Calculated properties

crystal; space group; system; theory; remark; result
the bcc Mo(110) / about 7 Å of melt-quenched MoO2 / hcp Ru(0001) junction; -; the lowest in energy of 3 small samples, listed from the bottom up, matched at 14:15 surface cells, strained by up to 1.4%, each crystal's close-packed rows turned from the last one's by 11°; r2SCAN; "this method missed its lab check; a learned potential made the glass; the film has reacted with the leads"; "rigid work of separation at the weakest rigid cut 2.20 J m⁻²; relaxed separation work at the cut weakest under rigid separation 0.94 J m⁻²; rigid work of separation between the lower Mo and the MoO2 8.18 J m⁻²; rigid W_sep of the interface between MoO2 and upper Ru 4.71 J m⁻²"
L12 Al3Sc(111) / about 5 Å of melt-quenched TiN / L12 Al3Sc(111) junction; -; lowest-energy of 3 small samples, listed bottom to top, close-packed rows parallel, both leads aligned; r2SCAN; "this method missed its lab check; a learned potential made the glass; the film has reacted with the leads"; "rigid work of separation at the weakest rigid cut 2.55 J m⁻²; relaxed separation work at the cut weakest under rigid separation 2.39 J m⁻²; rigid work of separation (between the lower Al3Sc and the TiN) 3.94 J/m²; rigid work of separation (between the TiN and the upper Al3Sc) 6.17 J/m²"
hcp Ru(0001) / about 10 Å of melt-quenched TaN / fcc Cu(111) junction; -; the lowest in energy of 3 small samples, listed from the bottom up, matched at 12:13 surface cells, strained by up to 1.4%, each crystal's close-packed rows turned from the last one's by 16°; RPBE; "the same calculation in r2SCAN missed its lab check; a learned potential made the glass"; "rigid work of separation at the weakest rigid cut 2.07 J m⁻²; relaxed separation work at the cut weakest under rigid separation 1.61 J m⁻²; rigid work of separation between the lower Ru and the TaN 4.97 J m⁻²; rigid W_sep of the interface between TaN and upper Cu 2.07 J m⁻²"
the MnP-type NiSi(010) / about 5 Å of melt-quenched TiN / MnP-type NiSi(010) junction; -; the lowest in energy of 3 small samples, listed from the bottom up, close-packed rows parallel; RPBE; "the same calculation in r2SCAN missed its lab check; a learned potential made the glass; the film has reacted with the leads"; "rigid work of separation at the weakest rigid cut 2.58 J m⁻²; relaxed separation work at the cut weakest under rigid separation 1.29 J m⁻²; rigid work of separation (between the lower NiSi and the TiN) 2.68 J/m²; rigid work of separation (between the TiN and the upper NiSi) 2.58 J/m²"
the bcc Mo(110) / about 5 Å of melt-quenched TaN / bcc Mo(110) junction; -; the lowest in energy of 3 small samples, listed from the bottom up, close-packed rows parallel; r2SCAN; "this method missed its lab check; a learned potential made the glass; the film has reacted with the leads; it has moments that may be an artifact"; "rigid work of separation at the weakest rigid cut 5.84 J m⁻²; relaxed separation work at the cut weakest under rigid separation 4.58 J m⁻²; rigid work of separation between the lower Mo and the TaN 6.41 J m⁻²; rigid W_sep of the interface between TaN and upper Mo 5.84 J m⁻²"
fcc Cu(111) / melt-quenched TaN (≈ 20 Å) / fcc Cu(111) trilayer; -; lowest-energy of 3 small samples, listed bottom to top, close-packed rows parallel, both leads aligned; RPBE; "the same calculation in r2SCAN missed its lab check; a learned potential made the glass"; "rigid work of separation at the weakest rigid cut 2.05 J m⁻²; relaxed separation work at the cut weakest under rigid separation 1.18 J m⁻²; rigid work of separation between the lower Cu and the TaN 2.05 J m⁻²; rigid W_sep of the interface between TaN and upper Cu 2.59 J m⁻²"
C11b WSi2(110) / about 10 Å of melt-quenched TiN / C11b WSi2(110) junction; -; ground state among 3 small samples only, first-named layer at the bottom, close-packed rows parallel across the stack; r2SCAN; "this method missed its lab check; a learned potential made the glass"; "rigid work of separation at the weakest rigid cut 3.26 J m⁻²; relaxed separation work at the cut weakest under rigid separation 2.12 J m⁻²; rigid work of separation (between the lower WSi2 and the TiN) 3.40 J/m²; rigid work of separation (between the TiN and the upper WSi2) 3.26 J/m²"
L12 Al3Sc(111) / about 10 Å of melt-quenched TaN / L12 Al3Sc(111) junction; -; mean of 3 small samples, listed from the bottom up, close-packed rows parallel, the two leads twinned; r2SCAN; "this method missed its lab check; a learned potential made the glass; the film has reacted with the leads"; "rigid work of separation at the weakest rigid cut 2.50 J m⁻²; relaxed separation work at the cut weakest under rigid separation 2.27 J m⁻²"
W/TiN/W sandwich with bcc (110) leads and ~10 Å of melt-quenched TiN; -; average over 3 small realizations, bottom layer first, close-packed rows parallel; r2SCAN; "this method missed its lab check; a learned potential made the glass; the film is partly ordered"; "rigid work of separation at the weakest rigid cut 4.88 J m⁻²; relaxed separation work at the cut weakest under rigid separation 3.17 J m⁻²"
Mo/Ti3SiN4/Mo sandwich with bcc (110) leads and ~10 Å of melt-quenched Ti3SiN4; -; ground state among 3 small samples only, first-named layer at the bottom, close-packed rows parallel across the stack; PBEsol; "the same calculation in r2SCAN missed its lab check; a learned potential made the glass"; "rigid work of separation at the weakest rigid cut 4.25 J m⁻²; relaxed separation work at the cut weakest under rigid separation 2.97 J m⁻²; rigid work of separation between the lower Mo and the Ti3SiN4 6.70 J m⁻²; rigid W_sep of the interface between Ti3SiN4 and upper Mo 5.72 J m⁻²"
C; P63/mmc; cleavage on the (10-10) plane, graphite-type, cut splitting one plane of atoms between the two sides; optB88-vdW on rescaled r2SCAN+rVV10 geometries; "not checked against measurements; this cut was chosen for its relaxed work, and a flat one may break fewer bonds"; "rigid W_sep (both faces together, unrelaxed) 12.15 J m⁻²; maximum of the rigid traction-separation curve, estimated at the opening of the r2SCAN+rVV10 maximum 104.4 GPa"
the MnP-type NiSi(010) / about 10 Å of melt-quenched TaN / MnP-type NiSi(010) junction; -; the lowest in energy of 3 small samples, listed from the bottom up, close-packed rows parallel; RPBE; "the same calculation in r2SCAN missed its lab check; a learned potential made the glass"; "rigid work of separation at the weakest rigid cut 2.87 J m⁻²; relaxed separation work at the cut weakest under rigid separation 1.86 J m⁻²; rigid work of separation (between the lower NiSi and the TaN) 3.48 J/m²; rigid work of separation (between the TaN and the upper NiSi) 2.87 J/m²"
the CsCl-type NiAl(110) / about 5 Å of melt-quenched TaN / CsCl-type NiAl(110) junction; -; the lowest in energy of 3 small samples, listed from the bottom up, close-packed rows parallel; PBEsol; "the same calculation in r2SCAN missed its lab check; a learned potential made the glass; the film has reacted with the leads"; "rigid work of separation at the weakest rigid cut 2.96 J m⁻²; relaxed separation work at the cut weakest under rigid separation 2.19 J m⁻²; rigid work of separation (between the lower NiAl and the TaN) 2.96 J/m²; rigid work of separation (between the TaN and the upper NiAl) 3.39 J/m²"
the bcc Mo(110) / about 7 Å of melt-quenched MoO2 / fcc Rh(111) junction; -; the lowest in energy of 3 small samples, listed from the bottom up, matched at 14:15 surface cells, strained by up to 1.7%, each crystal's close-packed rows turned from the last one's by 11°; r2SCAN; "this method missed its lab check; a learned potential made the glass"; "rigid work of separation at the weakest rigid cut 1.64 J m⁻²; relaxed separation work at the cut weakest under rigid separation 0.82 J m⁻²; rigid work of separation between the lower Mo and the MoO2 9.70 J m⁻²; rigid W_sep of the interface between MoO2 and upper Rh 5.63 J m⁻²"
the fcc Rh(111) / about 10 Å of melt-quenched Ti3SiN4 / fcc Rh(111) junction; -; the lowest in energy of 3 small samples, listed from the bottom up, close-packed rows parallel, the two leads aligned; RPBE; "the same calculation in r2SCAN missed its lab check; a learned potential made the glass"; "rigid work of separation at the weakest rigid cut 2.97 J m⁻²; relaxed separation work at the cut weakest under rigid separation 2.75 J m⁻²; rigid work of separation between the lower Rh and the Ti3SiN4 3.62 J m⁻²; rigid W_sep of the interface between Ti3SiN4 and upper Rh 4.16 J m⁻²"
the hcp Ru(0001) / about 10 Å of melt-quenched W2C / hcp Ru(0001) junction; -; the lowest in energy of 3 small samples, listed from the bottom up, close-packed rows parallel; r2SCAN; "this method missed its lab check; a learned potential made the glass; the film has reacted with the leads"; "rigid work of separation at the weakest rigid cut 5.38 J m⁻²; relaxed separation work at the cut weakest under rigid separation 4.78 J m⁻²; rigid work of separation between the lower Ru and the W2C 5.38 J m⁻²; rigid W_sep of the interface between W2C and upper Ru 5.69 J m⁻²"
W/Ta2N/W sandwich with bcc (110) leads and ~10 Å of melt-quenched Ta2N; -; ground state among 3 small samples only, first-named layer at the bottom, close-packed rows parallel across the stack; RPBE; "the same calculation in r2SCAN missed its lab check; a learned potential made the glass; the film is partly ordered"; "rigid work of separation at the weakest rigid cut 4.48 J m⁻²; relaxed separation work at the cut weakest under rigid separation 3.30 J m⁻²; rigid work of separation between the lower W and the Ta2N 5.31 J m⁻²; rigid W_sep of the interface between Ta2N and upper W 5.05 J m⁻²"
Mo/TiN/Mo sandwich with bcc (110) leads and ~10 Å of melt-quenched TiN; -; average over 3 small realizations, bottom layer first, close-packed rows parallel; r2SCAN; "this method missed its lab check; a learned potential made the glass; the film has reacted with the leads"; "rigid work of separation at the weakest rigid cut 4.69 J m⁻²; relaxed separation work at the cut weakest under rigid separation 3.16 J m⁻²"
Ru(hcp)(0001) / a-Ti2ON, about 10 Å, melt-quenched / Ru(hcp)(0001); -; average over 3 small realizations, bottom layer first, close-packed rows parallel; r2SCAN; "this method missed its lab check; a learned potential made the glass; the film is partly ordered"; "rigid work of separation at the weakest rigid cut 3.58 J m⁻²; relaxed separation work at the cut weakest under rigid separation 1.72 J m⁻²"
CsCl-type RuAl(110) / about 10 Å of melt-quenched Ti3SiN4 / CsCl-type RuAl(110) junction; -; ground state among 3 small samples only, first-named layer at the bottom, close-packed rows parallel across the stack; PBEsol; "the same calculation in r2SCAN missed its lab check; a learned potential made the glass"; "rigid work of separation at the weakest rigid cut 4.28 J m⁻²; relaxed separation work at the cut weakest under rigid separation 3.13 J m⁻²; rigid work of separation (between the lower RuAl and the Ti3SiN4) 4.28 J/m²; rigid work of separation (between the Ti3SiN4 and the upper RuAl) 4.60 J/m²"
Ru(hcp)(0001) / a-TaN, about 15 Å, melt-quenched / Ru(hcp)(0001); -; ground state among 3 small samples only, first-named layer at the bottom, close-packed rows parallel across the stack; RPBE; "the same calculation in r2SCAN missed its lab check; a learned potential made the glass"; "rigid work of separation at the weakest rigid cut 3.37 J m⁻²; relaxed separation work at the cut weakest under rigid separation 1.97 J m⁻²; rigid work of separation between the lower Ru and the TaN 3.37 J m⁻²; rigid W_sep of the interface between TaN and upper Ru 4.68 J m⁻²"
ZrC; Fm-3m; cleavage on the (111) plane, fracture surfaces ending in Zr and C layers respectively, originally 1.36 Å apart; r2SCAN; "not checked against measurements; the electronic state may change as the cut opens; r2SCAN probably overstates the clean faces' magnetism"; "rigid W_sep (both faces together, unrelaxed) 10.95 J m⁻²; opening δ at σ_max 0.73 Å; unrelaxed work of separation per bond broken 2.19 eV"
Si-terminated fluorite CoSi2(111) / about 5 Å of melt-quenched TaN / Si-terminated fluorite CoSi2(111) junction; -; lowest-energy of 3 small samples, listed bottom to top, close-packed rows parallel, both leads aligned; PBEsol; "the same calculation in r2SCAN missed its lab check; a learned potential made the glass; the film has reacted with the leads"; "rigid work of separation at the weakest rigid cut 3.52 J m⁻²; relaxed separation work at the cut weakest under rigid separation 2.52 J m⁻²; rigid work of separation (between the lower CoSi2 and the TaN) 3.52 J/m²; rigid work of separation (between the TaN and the upper CoSi2) 4.29 J/m²"
TiAl3; I4/mmm; cleavage on the (110) plane, D022 structure, cut between atomic planes 1.35 Å apart, with Al outermost on one side and Ti and Al on the other; r2SCAN; "not checked against measurements; r2SCAN probably overstates the clean faces' magnetism"; "rigid W_sep (both faces together, unrelaxed) 4.02 J m⁻²; σ_max of the rigid traction–separation curve 25.9 GPa; opening δ at σ_max 0.6 Å; unrelaxed work of separation per bond broken 0.48 eV"
TiO2; P42/mnm; cleavage on the (110) plane, rutile-type structure, cut between atomic planes 0.71 Å apart, with O outermost on both sides; PBEsol on rescaled r2SCAN geometries; not checked against measurements; "rigid W_sep (both faces together, unrelaxed) 3.04 J m⁻²; ideal cleavage strength (rigid separation, estimated at the opening where the r2SCAN stress peaks) 24.7 GPa"